Computed values

At the DFT (PBEsol) level, AgCuS2SeSn (space group P21) shows a mixing energy relative to Ag2SnS2Se and Cu2SnS2Se in the Cmc21 structure of -1.349 meV atom⁻¹.